Computed values

Crystal, Symmetry, Functional, 11 component of the elastic stiffness tensor in Voigt notation [GPa], 12 component of the elastic stiffness tensor in Voigt notation [GPa], 13 component of the elastic stiffness tensor in Voigt notation [GPa], 22 component of the elastic stiffness tensor in Voigt notation [GPa], 23 component of the elastic stiffness tensor in Voigt notation [GPa], 33 component of the elastic stiffness tensor in Voigt notation [GPa]
MgAl2(AsO4)2(OH)2·8H2O, P-1, r2SCAN, 133, 38.2, 32.8, 116, 22.5, 98.8